{"compound": "triclinic AsTeSe₂", "space_group": "P1", "method": "hybrid DFT (HSE06)", "size of the change in the HSE06 band gap for 1% of stretch in the plane [meV]": 18.6}